DFT results

DFT-r2SCAN predicts that Rh4Y3B4C3 (No. 139) has a states at the Fermi level per eV per atom of its element (Y 4d) of 0.19, a states at the Fermi level per eV per atom of its element (Rh 4d) of 0.58, a states at the Fermi level per eV per atom of its element (B 2p) of 0.13 and a states at the Fermi level per eV per atom of its element (C 2p) of 0.30.
DFT-r2SCAN predicts that Ti6AsN4 (No. 63) has a states at the Fermi level per eV per atom of its element (Ti 3d) of 0.78, a states at the Fermi level per eV per atom of its element (As 4s) of 0.005, a states at the Fermi level per eV per atom of its element (As 4p) of 0.095 and a states at the Fermi level per eV per atom of its element (N 2p) of 0.10.
r²SCAN+rVV10 gives Mn5Te8 (C2/m) a states at the Fermi level per eV per atom of its element (Mn 3d) of 0.17, a states at the Fermi level per eV per atom of its element (Te 5s) of 0.009 and a states at the Fermi level per eV per atom of its element (Te 5p) of 0.46.
DFT-r2SCAN predicts that HfMnAs (hafnium manganese arsenide) (No. 62) has a states at the Fermi level per eV per atom of its element (Hf 5d) of 0.77, a states at the Fermi level per eV per atom of its element (Mn 3d) of 0.71, a states at the Fermi level per eV per atom of its element (As 4s) of 0.009 and a states at the Fermi level per eV per atom of its element (As 4p) of 0.077.
DFT-r2SCAN predicts that SrPd4Si2 (strontium palladium silicide) (No. 136) has a states at the Fermi level per eV per atom of its element (Sr 4d) of 0.46, a states at the Fermi level per eV per atom of its element (Pd 4d) of 0.34 and a states at the Fermi level per eV per atom of its element (Si 3p) of 0.65.
DFT-r2SCAN predicts that MgZrIrPd intermetallic (No. 216) has a states at the Fermi level per eV per atom of its element (Zr 4d) of 0.66, a states at the Fermi level per eV per atom of its element (Ir 5d) of 0.39 and a states at the Fermi level per eV per atom of its element (Pd 4d) of 0.28.
DFT-r2SCAN gives Pd2Au3Sn2 intermetallic (No. 12) a states at the Fermi level per eV per atom of its element (Pd 4d) of 0.21, a states at the Fermi level per eV per atom of its element (Au 5d) of 0.088, a states at the Fermi level per eV per atom of its element (Sn 5s) of 0.13 and a states at the Fermi level per eV per atom of its element (Sn 5p) of 0.36.
DFT-r2SCAN gives Li2RhGa intermetallic (No. 216) a states at the Fermi level per eV per atom of its element (Rh 4d) of 0.45, a states at the Fermi level per eV per atom of its element (Ga 4s) of 0.053 and a states at the Fermi level per eV per atom of its element (Ga 4p) of 0.51.